First-principles data

* diamond cubic Si (space group Fd-3m), interstitial Sc, charge +2, spin 1/2, about C3v symmetry, nucleus: Si with 4 Si at 2.36 Å, 4.53 Å from the atom with the most spin, mean of 3 alike: PBEsol on HSE06 geometries (remark: the isotropic part lacks core polarization) ²⁹Si Fermi contact term -24.7 MHz, anisotropic part b of the silicon-29 hyperfine interaction (where A∥ = a + 2b) -0.34 MHz
* 4H-silicon carbide, B–B defect pair (B_C–B_Si), 4H polytype, charge -1, spin 1/2, on the hexagonal site of Si and the quasi-cubic site of C, about Cs symmetry, nucleus: Si with 3 C at 1.89 to 1.91 Å and 1 B at 1.94 Å, 1.94 Å from the atom with the most spin: PBEsol on HSE06 geometries (remark: the isotropic part lacks core polarization) ²⁹Si Fermi contact term 11.5 MHz, anisotropic part b of the silicon-29 hyperfine interaction (where A∥ = a + 2b) -0.53 MHz
* alpha-quartz SiO2 (space group P3221), Hf on Si's site next to interstitial O, charge -1, spin 1/2, about C1 symmetry, nucleus: Si with 5 O at 1.65 to 1.79 Å, 1.79 Å from the atom with the most spin: DD-PBE0 on HSE06 geometries (remark: the isotropic part lacks core polarization) ²⁹Si Fermi contact term 52.6 MHz, anisotropic part b of the silicon-29 hyperfine interaction (where A∥ = a + 2b) -1.58 MHz
* β-Si3N4 (space group P63/m), N on Si's site, charge 0, spin 1/2, about C1 symmetry, nucleus: Si with 4 N at 1.71 to 1.79 Å, 2.8 Å from the atom with the most spin: r2SCAN on HSE06 geometries (remark: the isotropic part lacks core polarization) ²⁹Si Fermi contact term -16.9 MHz, anisotropic part b of the silicon-29 hyperfine interaction (where A∥ = a + 2b) -1.74 MHz